Computed values

| crystal | symmetry | case | theory | remark | surface energy per unit area [J/m²] |
|---|---|---|---|---|---|
| Rb₂H₂Te(010) surface | C2/c | slab thickness = 8.9 Å | SCAN+rVV10 | doubtful: it includes the strain energy of another functional's geometry | 0.25 |
| PrCuSb₂(100) surface | P4/nmm | slab thickness = 4.3 Å | PBEsol+SOC | - | 0.86 |
| SrAu₂Ge₂(110) surface | P4/nmm | slab thickness = 8.9 Å | HSE06 | doubtful: it includes the strain energy of another functional's geometry | 0.78 |
| manganese gallate(110) surface | C2/m | slab thickness = 11.5 Å | LDA | not the ground state; doubtful: it includes the strain energy of another functional's geometry | 1.15 |
| Y2C electride | R-3m | (11-20) surface, 8.9 Å film | PBEsol | - | 1.41 |
| HfNiGe(110) surface | F4̄3m | slab thickness = 8.2 Å | SevenNet-l3i5 (machine-learned potential) | - | 1.56 |
| Ti₅Ru₃(110) surface | P4/mmm | slab thickness = 6.5 Å | r2SCAN | - | 2.42 |
| Pd₂AgCu₃(101) surface | P4/mmm | slab thickness = 5.7 Å | PET-OMat-S (machine-learned potential) | - | 1.45 |
| RuRhCoAl(112̄0) surface | P3m1 | slab thickness = 4.1 Å | HISS | doubtful: it includes the strain energy of another functional's geometry | 1.99 |
| Y6SiTe3S2 | C2/m | (100) surface, 10.0 Å film | r2SCAN | - | 1.24 |
| Y₆CSe₃S₂(010) surface | C2/m | slab thickness = 17.4 Å | r2SCAN | - | 1.00 |
| Zr4ZnSb | P4/mcc | (101) surface, 6.5 Å film | SG4 | doubtful: it includes the strain energy of another functional's geometry | 1.72 |